Formula, Symmetry, Case, Theory, Remark, Result
wet-etch step in which HF in water breaks the Si-O bond of the SiO2 cluster model SiF3-OSiH3, -, "with 3 extra explicit water molecules and 1 M etchant, via an associative route", DLPNO-CCSD(T)/CBS//B3LYP-D4 plus ωB97M-V/SMD solvation, "this method missed its lab check; in ωB97M-V/SMD it lies below a neighboring minimum, so is no barrier from that side", Gibbs free energy change at 25 °C from the isolated reactants to the third transition state (transfer of hydrogen) 19.4 kJ mol⁻¹
monoclinic hafnia, P21/c, "Ti_i defect, total magnetic moment 0 μB for q = +4 and 1 μB for q = +3", r²SCAN, such energies were too low in their lab check, "Eem^vert (e⁻ capture, initial q = +4) 1.81 eV; optical ionization energy (vertical) for electron detrapping from charge +3 4.20 eV"
am-InGaZnO4, -, "O atom (bonded to 2 In and 2 Zn; 3.37 Å from the defect) at interstitial H (charge +1; as a hydroxyl; nearest metals Zn at 2.4 Å, Zn at 2.5 Å, Zn at 2.5 Å, In at 2.7 Å and Ga at 2.9 Å)", LAK on r²SCAN geometries, such values missed their lab check; a learned potential made the glass, ¹⁷O quadrupole coupling constant (C_Q) 1.19 MHz
a-SiO2 with an OH site density of 4.1 sites/nm², -, "reaction Ru(tmm)(CO)3 → Ru(tmm)(CO)2* + CO (Ru(tmm)(CO)3 = tricarbonyl(trimethylenemethane)ruthenium) at a full inhibitor layer of 1,2,4-triazole (bound by triazole + OH* → C2H2N3* + H2O; 3.4 per nm²), less one molecule per cell,, 1.45 nm² periodic slab, gas held at 10 Pa", transition-state theory on ωB97M-V//r²SCAN+rVV10, not checked against measurements; one patch of a glass that a learned potential made; the slab has a lower form; with estimated vibrations, "common logarithm of the forward reaction rate coefficient (per second, from the adsorbed state) at 250 °C -4.7"
amorphous oxide of In and Zn in the atomic ratio 1:3, -, "In atom (with a share of the trapped electrons; neighbours O at 2.20, 2.28, 2.29 and 2.31 Å; nearest metal Zn at 2.73 Å; 1.7 Å from the defect) at an O vacancy holding one H (charge -1; as H on metal; the missing O was bonded to 3 In and 1 Zn; nearest metals In at 1.7 Å, Zn at 2.0 Å, Zn at 2.2 Å, Zn at 2.7 Å and Zn at 3.0 Å)", r²SCAN, "not checked against measurements; a learned potential made the glass; it may ionize in a larger cell; metals trap two of the electrons, and in HSE06 such forms are almost never as stable as charge +1; without the cell's charged background, about 0.2 eV higher per unit of positive charge; with the core hole its sign may differ", initial-state chemical shift of the In 1s binding energy from its mean in the defect-free film 0.25 eV; defect-induced initial-state shift in the In 1s binding energy of the same atom -0.03 eV
bare tungsten(110), -, "tetraisopropoxohafnium adsorbed on a full inhibitor layer of acetylacetone (enol) (bound by Hacac → C5H7O2* + ½ H2; 2.7 per nm²), less one molecule per cell,, 1.48 nm² periodic slab, gas held at 10 Pa", transition-state theory on optB88-vdW//r²SCAN+rVV10, not checked against measurements; with estimated vibrations, "log10 of the equilibrium fractional coverage by the intact molecule at 250 °C, ignoring reactions -4.4"
monoclinic (P21/c) Hf0.5Zr0.5O2 with Gd on 6.25% of the cation sites and compensating vacancies on 1.56% of the O sites, -, "clamped to the polar phase's (001) plane at +3% biaxial strain, in its own lowest orientation, one quasi-random Hf15Zr15Gd2O63 cell", PBEsol, not checked against measurements, "mean static k value at fixed strain 19.6; clamped out-of-plane static permittivity, with the long and twofold axes both in the film plane 21.4; mean high-frequency relative permittivity 5.03; minimum principal value of the static relative permittivity tensor at fixed strain 17.1; ε2^S (static, ε1^S ≤ ε2^S ≤ ε3^S, principal values) 20.3; greatest principal value of the static relative permittivity tensor at zero strain change 21.4"
gaseous C2F3Br, -, name: bromotrifluoroethylene, CCSD(T)//ωB97X-D3(BJ), not checked against measurements, EA_ad 0.61 eV; anion vertical detachment energy 2.73 eV